{"compound": "CuHoS2(100)", "space_group": "Pnma, No. 62", "method": "r2SCAN", "surface energy [J m⁻²]": 0.65}
{"compound": "Y3SiN2", "space_group": "P6_3/mmc, No. 194", "method": "r2SCAN+rVV10", "elastic shear modulus [GPa]": 86, "tensile modulus [GPa]": 211}
{"compound": "Tl2Cu2GeTe4", "space_group": "Fmm2", "system": "neutral Cu vacancy, Cu-rich", "method": "r2SCAN", "defect formation enthalpy ΔHf [eV]": -0.01}
{"compound": "beta-potassium bismuth disulfide", "method": "r2SCAN+rVV10", "bulk modulus B [GPa]": 45}
{"compound": "Sr3Ga3Ge2TaO14", "space_group": "P321, No. 150", "method": "r2SCAN", "calculated density [g/cm3]": 5.43, "decomposition energy (negative if stable) [meV atom⁻¹]": -18, "cohesive energy Ec [eV atom⁻¹]": 5.62}
{"compound": "SrLi2P2", "space_group": "I4/mmm, No. 139", "method": "r2SCAN", "bulk modulus B [GPa]": 51}
{"compound": "Al3CuSc3Ge2", "space_group": "P-62m, No. 189", "method": "r2SCAN+rVV10", "formation energy [eV atom⁻¹]": -0.70}
{"compound": "Ni4YSi", "space_group": "Cmmm, No. 65", "method": "r2SCAN", "elastic shear modulus [GPa]": 79, "tensile modulus [GPa]": 206}
{"compound": "Ga3AsTeSe2", "space_group": "Cm", "method": "r2SCAN+rVV10", "calculated density [g/cm3]": 5.35, "decomposition energy (negative if stable) [meV atom⁻¹]": 39, "cohesive energy Ec [eV atom⁻¹]": 3.38, "density of states at the Fermi level [per eV per atom]": 0.04}
{"compound": "Ni4Zn3Si", "space_group": "Im-3m", "method": "r2SCAN", "formation energy [eV atom⁻¹]": -0.31}
{"compound": "zinc monoselenide", "system": "oxygen interstitial", "method": "r2SCAN, against HSE06's band edges", "acceptor level above the VBM [eV]": 1.54, "energy separation between the deepest defect level and the nearest band edge [eV]": 0.88}
{"compound": "W3Zr2Si4(301)", "space_group": "Pnma, No. 62", "method": "r2SCAN", "surface energy [J m⁻²]": 2.14}